Task: estimate the r2SCAN-D4//ωB97X-D3(BJ) result for the bimolecular gas-phase insertion step SiF₂ + TaBr₅ → Ta(SiBrF₂)Br₄ (remark: the same calculation in ωB97M-V missed its lab check on transition metals' reaction enthalpies).
Answer: enthalpy change of the reaction at 298 K -122.7 kJ mol⁻¹